1. cubic TaRu$_{16}$Si$_{15}$ (Fm-3m), (110)-oriented surface: PET-MAD, on structures that it relaxed and DFT didn't (remark: on the RuSi side of (110), with the saddle 0.39 eV below the gas) energy barrier for dissociating gaseous H$_{2}$ on the surface from a machine learning force field (MLFF), with structures optimised by the same model 0.00 eV